a-Ga-Zn-O (cation ratio Ga:Zn = 2:1), Zn atom (neighbours O at 1.90, 1.90 and 1.95 Å; nearest metal Zn at 2.99 Å; 2.35 Å from the defect) at an O vacancy (charge +1; the missing O was bonded to 2 Ga and 1 Zn; nearest metals Ga at 1.8 Å, Zn at 2.4 Å, Ga at 3.0 Å, Ga at 3.1 Å and Ga at 3.2 Å) / HSE06 on r2SCAN geometries (remark: not checked against measurements; a learned potential made the glass; the isotropic part lacks core polarization; this form is never the stable one in HSE06) / ⁶⁷Zn isotropic hf coupling 7.1 MHz / smallest-magnitude principal component of the zinc-67 hyperfine interaction 5.7 MHz / zinc-67 principal hyperfine parameter A of intermediate magnitude 6.4 MHz / zinc-67 principal hyperfine parameter A of largest magnitude 9.2 MHz
a-Ga-Zn-O (cation ratio Ga:Zn = 1:5), Zn atom (neighbours O at 1.91, 1.96 and 1.99 Å; nearest metal Zn at 2.83 Å; 1.89 Å from the defect) at an O vacancy (charge +1; the missing O was bonded to 1 Ga and 2 Zn; nearest metals Ga at 1.7 Å, Zn at 1.9 Å, Zn at 2.3 Å, Zn at 3.3 Å and Zn at 3.6 Å) / r2SCAN meta-GGA (remark: not checked against measurements; a learned potential made the glass; the structure isn't a minimum in HSE06; the isotropic part lacks core polarization; this form is never the stable one in HSE06) / ⁶⁷Zn isotropic hf coupling 58.4 MHz / smallest-magnitude principal component of the zinc-67 hyperfine interaction 51.5 MHz / zinc-67 principal hyperfine parameter A of intermediate magnitude 54.5 MHz / zinc-67 principal hyperfine parameter A of largest magnitude 69.3 MHz
In-Ga-Zn oxide (amorphous, 1:3:6 metal atomic ratio), metal with the most spin at interstitial H (charge 0; with a neutral H atom or a hole on O) / LAK on r2SCAN geometries (remark: a learned potential made the glass; the isotropic part lacks core polarization; such forms are almost never the stable ones; some sites aren't minima in HSE06; most sites ionize in HSE06) / isotropic ⁶⁷Zn hyperfine coupling (mean over 10 sites where that is Zn) -45.0 MHz / isotropic ⁶⁷Zn hyperfine coupling (lowest of 10 sites where that is Zn) -59.0 MHz / isotropic ⁶⁷Zn hyperfine coupling (highest of 10 sites where that is Zn) -19.0 MHz / scatter (1σ) of the isotropic ⁶⁷Zn hyperfine coupling (over 10 sites where that is Zn) 14 MHz / isotropic ⁶⁷Zn hyperfine coupling (mean over the 3 sites where it's bonded to 3 O and 1 H) -47.0 MHz / isotropic ⁶⁷Zn hyperfine coupling (mean over the 5 sites where it's bonded to 4 O and 1 H) -52.0 MHz
amorphous InGaZnO4, Zn atom (neighbours O at 1.90, 1.90, 1.97 and 2.12 Å; nearest metal Zn at 2.78 Å; 4.67 Å from the defect) at an O vacancy (charge +1; the missing O was bonded to 2 Ga and 1 Zn; nearest metals Ga at 2.3 Å, Zn at 2.7 Å, Ga at 3.2 Å, Ga at 3.3 Å and Zn at 3.5 Å) / LAK on r2SCAN geometries (remark: not checked against measurements; a learned potential made the glass; the isotropic part lacks core polarization; this form is never the stable one in HSE06) / ⁶⁷Zn isotropic hf coupling -15.1 MHz / smallest-magnitude principal component of the zinc-67 hyperfine interaction -14.0 MHz / zinc-67 principal hyperfine parameter A of intermediate magnitude -14.5 MHz / zinc-67 principal hyperfine parameter A of largest magnitude -16.8 MHz
a-Ga-Zn-O (cation ratio Ga:Zn = 1:2), Zn atom (neighbours O at 1.96, 1.98, 2.00 and 2.21 Å; nearest metal Ga at 2.88 Å; 2.46 Å from the defect) at an O vacancy (charge +1; the missing O was bonded to 2 Ga and 1 Zn; nearest metals Ga at 1.7 Å, Zn at 1.9 Å, Zn at 2.5 Å, Ga at 3.2 Å and Zn at 3.6 Å) / r2SCAN meta-GGA (remark: not checked against measurements; a learned potential made the glass; the isotropic part lacks core polarization; this form is never the stable one in HSE06) / ⁶⁷Zn isotropic hf coupling 11.3 MHz / smallest-magnitude principal component of the zinc-67 hyperfine interaction 9.5 MHz / zinc-67 principal hyperfine parameter A of intermediate magnitude 10.0 MHz / zinc-67 principal hyperfine parameter A of largest magnitude 14.2 MHz
a-In-Zn-O (cation ratio In:Zn = 1:3), Zn atom (neighbours O at 1.98, 2.02, 2.03 and 2.18 Å; nearest metal Zn at 2.92 Å; 2.1 Å from the defect) at an O vacancy (charge +1; the missing O was bonded to 4 Zn; nearest metals Zn at 1.9 Å, Zn at 2.1 Å, Zn at 2.3 Å, Zn at 2.4 Å and Zn at 3.4 Å) / LAK on r2SCAN geometries (remark: not checked against measurements; a learned potential made the glass; the structure isn't a minimum in HSE06; it may ionize in a larger cell; the isotropic part lacks core polarization; this form is never the stable one in HSE06) / ⁶⁷Zn isotropic hf coupling 42.9 MHz / smallest-magnitude principal component of the zinc-67 hyperfine interaction 38.4 MHz / zinc-67 principal hyperfine parameter A of intermediate magnitude 41.1 MHz / zinc-67 principal hyperfine parameter A of largest magnitude 49.1 MHz
amorphous In-Zn oxide (In:Zn = 1:5), Zn atom (neighbours O at 1.90, 1.96 and 1.96 Å; nearest metal Zn at 2.69 Å; 2.03 Å from the defect) at an O vacancy (charge +1; the missing O was bonded to 4 Zn; nearest metals Zn at 1.8 Å, Zn at 1.9 Å, Zn at 2.0 Å, Zn at 2.5 Å and Zn at 3.2 Å) / r2SCAN meta-GGA (remark: not checked against measurements; a learned potential made the glass; the isotropic part lacks core polarization; this form is never the stable one in HSE06) / ⁶⁷Zn isotropic hf coupling 95.0 MHz / smallest-magnitude principal component of the zinc-67 hyperfine interaction 88.0 MHz / zinc-67 principal hyperfine parameter A of intermediate magnitude 90.0 MHz / zinc-67 principal hyperfine parameter A of largest magnitude 108 MHz
In-Ga-Zn oxide (amorphous, 2:3:1 metal atomic ratio), Zn atom (neighbours O at 1.93, 2.02, 2.04, 2.05 and 2.28 Å; nearest metal Ga at 2.67 Å; 5.21 Å from the defect) at an O vacancy holding one H (charge 0; as H on metal; the missing O was bonded to 1 In, 1 Ga and 1 Zn; nearest metals In at 1.9 Å, Zn at 2.1 Å, Ga at 2.3 Å, In at 3.3 Å and In at 3.4 Å) / LAK on r2SCAN geometries (remark: not checked against measurements; a learned potential made the glass; it may ionize in a larger cell; the isotropic part lacks core polarization; this form is never the stable one in HSE06) / ⁶⁷Zn isotropic hf coupling 13.8 MHz / smallest-magnitude principal component of the zinc-67 hyperfine interaction 13.0 MHz / zinc-67 principal hyperfine parameter A of intermediate magnitude 13.2 MHz / zinc-67 principal hyperfine parameter A of largest magnitude 15.1 MHz
In-Ga-Zn oxide (amorphous, 1:1:2 metal atomic ratio), Zn atom (neighbours O at 1.96, 1.98, 2.03 and 2.03 Å; nearest metal Zn at 3.08 Å; 2.02 Å from the defect) at an O vacancy (charge +1; the missing O was bonded to 2 Ga and 1 Zn; nearest metals Ga at 1.5 Å, Ga at 1.8 Å, Zn at 2.0 Å, In at 3.2 Å and Zn at 3.2 Å) / LAK on r2SCAN geometries (remark: not checked against measurements; a learned potential made the glass; the structure isn't a minimum in HSE06; the isotropic part lacks core polarization; this form is never the stable one in HSE06) / ⁶⁷Zn isotropic hf coupling -17.2 MHz / smallest-magnitude principal component of the zinc-67 hyperfine interaction -13.9 MHz / zinc-67 principal hyperfine parameter A of intermediate magnitude -18.2 MHz / zinc-67 principal hyperfine parameter A of largest magnitude -19.4 MHz
In-Ga-Zn oxide (amorphous, 2:1:2 metal atomic ratio), Zn atom (neighbours O at 1.95, 1.99, 2.00 and 2.05 Å; H at 1.69 Å; nearest metal Zn at 2.96 Å; 1.69 Å from the defect) at interstitial H (charge 0; as H on metal; nearest metals Zn at 1.7 Å, In at 2.0 Å, Zn at 3.1 Å, In at 3.2 Å and Ga at 3.3 Å) / LAK on r2SCAN geometries (remark: a learned potential made the glass; the structure isn't a minimum in HSE06; the isotropic part lacks core polarization; this form is never the stable one in HSE06) / ⁶⁷Zn isotropic hf coupling -52.7 MHz / smallest-magnitude principal component of the zinc-67 hyperfine interaction -31.0 MHz / zinc-67 principal hyperfine parameter A of intermediate magnitude -52.1 MHz / zinc-67 principal hyperfine parameter A of largest magnitude -75.0 MHz
In-Ga-Zn oxide (amorphous, 2:1:1 metal atomic ratio), Zn atom (neighbours O at 1.87, 1.93 and 2.04 Å; nearest metal Zn at 2.68 Å; 1.93 Å from the defect) at an O vacancy (charge +1; the missing O was bonded to 2 In and 2 Zn; nearest metals Zn at 1.8 Å, Zn at 1.9 Å, In at 2.0 Å, In at 2.4 Å and Ga at 3.7 Å) / HSE06 on r2SCAN geometries (remark: not checked against measurements; a learned potential made the glass; it may ionize in a larger cell; the isotropic part lacks core polarization; this form is never the stable one in HSE06) / ⁶⁷Zn isotropic hf coupling 115 MHz / smallest-magnitude principal component of the zinc-67 hyperfine interaction 109 MHz / zinc-67 principal hyperfine parameter A of intermediate magnitude 113 MHz / zinc-67 principal hyperfine parameter A of largest magnitude 124 MHz
amorphous In-Ga-Zn oxide (In:Ga:Zn = 3:2:1), Zn atom (neighbours O at 1.87, 1.91 and 2.06 Å; nearest metal Ga at 2.66 Å; 1.68 Å from the defect) at an O vacancy holding one H (charge 0; as H on metal; the missing O was bonded to 1 Ga and 3 Zn; nearest metals Zn at 1.7 Å, Ga at 1.8 Å, Zn at 2.0 Å, In at 3.2 Å and Ga at 3.5 Å) / HSE06 on r2SCAN geometries (remark: not checked against measurements; a learned potential made the glass; the isotropic part lacks core polarization; this form is never the stable one in HSE06) / ⁶⁷Zn isotropic hf coupling 153 MHz / smallest-magnitude principal component of the zinc-67 hyperfine interaction 140 MHz / zinc-67 principal hyperfine parameter A of intermediate magnitude 145 MHz / zinc-67 principal hyperfine parameter A of largest magnitude 174 MHz
In-Ga-Zn oxide (amorphous, 5:1:6 metal atomic ratio), Zn atom (neighbours O at 1.95, 1.97, 1.97 and 2.06 Å; H at 1.91 Å; nearest metal Zn at 2.89 Å; 1.91 Å from the defect) at interstitial H (charge 0; as H on metal; nearest metals Zn at 1.8 Å, Zn at 1.9 Å, In at 2.1 Å, Zn at 2.1 Å and In at 3.2 Å) / LAK on r2SCAN geometries (remark: a learned potential made the glass; the structure isn't a minimum in HSE06; the isotropic part lacks core polarization; this form is never the stable one in HSE06) / ⁶⁷Zn isotropic hf coupling -20.3 MHz / smallest-magnitude principal component of the zinc-67 hyperfine interaction -11.9 MHz / zinc-67 principal hyperfine parameter A of intermediate magnitude -23.6 MHz / zinc-67 principal hyperfine parameter A of largest magnitude -25.3 MHz
a-Ga-Zn-O (cation ratio Ga:Zn = 1:1), Zn atom (neighbours O at 1.94, 1.95, 1.98 and 2.11 Å; H at 1.90 Å; nearest metal Zn at 2.69 Å; 1.9 Å from the defect) at interstitial H (charge 0; as H on metal; nearest metals Zn at 1.7 Å, Zn at 1.9 Å, Ga at 3.1 Å, Zn at 3.4 Å and Ga at 3.6 Å) / r2SCAN meta-GGA (remark: a learned potential made the glass; the structure isn't a minimum in HSE06; the isotropic part lacks core polarization; this form is never the stable one in HSE06) / ⁶⁷Zn isotropic hf coupling -42.2 MHz / smallest-magnitude principal component of the zinc-67 hyperfine interaction -33.5 MHz / zinc-67 principal hyperfine parameter A of intermediate magnitude -38.6 MHz / zinc-67 principal hyperfine parameter A of largest magnitude -54.5 MHz
amorphous In-Ga-Zn oxide (In:Ga:Zn = 2:1:3), Zn atom (neighbours O at 1.87, 1.88 and 1.96 Å; nearest metal Ga at 2.96 Å; 2.08 Å from the defect) at an O vacancy (charge +1; the missing O was bonded to 2 In and 2 Zn; nearest metals In at 1.9 Å, Zn at 2.1 Å, In at 2.4 Å, Zn at 2.5 Å and Zn at 3.5 Å) / HSE06 on r2SCAN geometries (remark: not checked against measurements; a learned potential made the glass; the isotropic part lacks core polarization; this form is never the stable one in HSE06) / ⁶⁷Zn isotropic hf coupling 28.8 MHz / smallest-magnitude principal component of the zinc-67 hyperfine interaction 21.6 MHz / zinc-67 principal hyperfine parameter A of intermediate magnitude 26.6 MHz / zinc-67 principal hyperfine parameter A of largest magnitude 38.2 MHz
amorphous In-Ga-Zn oxide (In:Ga:Zn = 10:1:1), Zn atom (neighbours O at 1.95, 1.98, 2.00 and 2.08 Å; H at 1.75 Å; nearest metal In at 3.07 Å; 1.75 Å from the defect) at interstitial H (charge 0; as H on metal; nearest metals Zn at 1.7 Å, In at 2.2 Å, In at 2.8 Å, In at 3.0 Å and Ga at 3.2 Å) / LAK on r2SCAN geometries (remark: a learned potential made the glass; the structure isn't a minimum in HSE06; the isotropic part lacks core polarization; this form is never the stable one in HSE06) / ⁶⁷Zn isotropic hf coupling -40.2 MHz / smallest-magnitude principal component of the zinc-67 hyperfine interaction -23.5 MHz / zinc-67 principal hyperfine parameter A of intermediate magnitude -39.6 MHz / zinc-67 principal hyperfine parameter A of largest magnitude -57.6 MHz